{"compound": "AlBSb2", "space_group": "P-4m2, #115", "method": "PBEsol", "remark": "doubtful: the cell and its end members may not have kept one structure", "alloy formation enthalpy from the F-43m parent compounds BSb and AlSb [meV per atom]": 185.0}